Simulation summary

| formula | space group | system | functional | remark | result |
|---|---|---|---|---|---|
| ZrTiSe₂Te₂ | #156 | tellurium-site sulfur (next to 3 Ti), 1/8 substitution | rev-vdW-DF2 | - | DOS within ~0.4 eV of E_F 0.424 states/eV per atom |
| PrCo₂Si₂ | #139 | - | PBEsol | - | DOS within ~0.4 eV of E_F 1.801 states/eV per atom; spin polarization near the Fermi level 56.93 %; highest spin magnetic moment among all atomic sites 1.823 μB |
| fluorite-type PtSn2 | Fm-3m | W substituting for Pt, 1 in 8 | r2SCAN+SOC | - | DOS within ~0.4 eV of E_F 0.383 states/eV per atom |
| Ti₆TaAlC₄ | #187 | neutral titanium antisite on the tantalum site, simulation box of 48 atoms | HSE06 | - | DOS within ~0.4 eV of E_F 0.346 states/eV per atom |
| V₂CuNi | #12 | - | PBEsol | - | DOS within ~0.4 eV of E_F 1.037 states/eV per atom |
| RuPtAl₂ | #123 | - | PBEsol | - | DOS within ~0.4 eV of E_F 0.195 states/eV per atom |
| W₂MoN₃ | #1 | neutral molybdenum vacancy, simulation box of 36 atoms | PBEsol | - | DOS within ~0.4 eV of E_F 0.443 states/eV per atom |
| BaMg₂AgIn | #107 | - | MS-PBEl | - | DOS within ~0.4 eV of E_F 0.703 states/eV per atom |
| ScAgCuAl | #216 | - | LAK | - | DOS within ~0.4 eV of E_F 0.358 states/eV per atom |
| Co₂WSi₂ | #139 | tungsten-site niobium, 1/5 substitution | PBEsol | doubtful: the average over energy may be far from the value at the Fermi level itself, and can even change the other way | DOS within ~0.4 eV of E_F 0.680 states/eV per atom |
| Ba₆PdAu₂Ag | #146 | neutral gold vacancy (next to 6 Ba and 1 Pd), simulation box of 30 atoms | HISS | - | DOS within ~0.4 eV of E_F 0.613 states/eV per atom |
| Ba5La3S8 | R-3m | Br substituting for S (next to 4 Ba and 2 La), 1 in 16 | BLYP | - | DOS within ~0.4 eV of E_F 0.418 states/eV per atom |
| IrSn | #164 | iridium-site beryllium, 1/18 substitution | r2SCAN | - | DOS within ~0.4 eV of E_F 0.417 states/eV per atom |
| Co₃Cu₃S₈ | #166 | - | r2SCAN+rVV10 | - | DOS within ~0.4 eV of E_F 0.507 states/eV per atom |
| La₂O | #123 | oxygen-site phosphorus, 1/8 substitution | BEEF-vdW | - | DOS within ~0.4 eV of E_F 0.960 states/eV per atom |
| YHfCo4 | F-43m | Ca substituting for Y, 1 in 4 | PBEsol | - | DOS within ~0.4 eV of E_F 1.231 states/eV per atom; spin polarization near the Fermi level -40.21 %; highest spin magnetic moment among all atomic sites 0.904 μB |